Calculated properties

Sm2Zn6Ge3 in P-62m, hexagonal by DFT (PBE) => bulk modulus 78 GPa
CaFe2P2 in I4/mmm, tetragonal, spin-restricted by DFT (r2SCAN) => bulk modulus 99 GPa
AgAu2In2 in P-3m1, trigonal by DFT (r2SCAN) => bulk modulus 84 GPa
lithium indium oxide (LiInO2) in R-3m, rhombohedral by DFT (r2SCAN) => bulk modulus 106 GPa
HoWB4 in Cmmm by DFT (PBE) => bulk modulus 226 GPa
Cs2ScTa3O10 in Cm by DFT (r2SCAN) => bulk modulus 74 GPa
WNi2B2 in Cmmm by DFT (r2SCAN) => bulk modulus 298 GPa
γ-iron oxyhydroxide in Cmc21, orthorhombic by r2SCAN+rVV10 => bulk modulus 100 GPa [experiment: FeO(OH) (goethite, Pnma): bulk modulus 126 GPa (298 K, second-order Birch-Murnaghan fit, K' fixed at 4, 0-32 GPa, high-pressure X-ray diffraction)]
Tl5Tm2Bi3Te10 in C2/m, monoclinic by r2SCAN+rVV10 => bulk modulus 36 GPa
potassium dithioferrate (KFeS2) in C2/c, monoclinic by r2SCAN+rVV10 => bulk modulus 24 GPa
Mo2ZnN in P-3m1 by DFT (r2SCAN) => bulk modulus 222 GPa
KIrPtSb2 in P4/nmm, tetragonal by DFT (r2SCAN) => bulk modulus 36 GPa
YGaSi in I-4m2, tetragonal by DFT (r2SCAN) => bulk modulus 94 GPa
HoZrS2 in R-3m, rhombohedral by DFT (PBE) => bulk modulus 115 GPa
NaWN2 in P63/mmc, hexagonal by DFT (r2SCAN) => bulk modulus 177 GPa
HfCrGe in I4/mmm, no spin by DFT (r2SCAN) => bulk modulus 170 GPa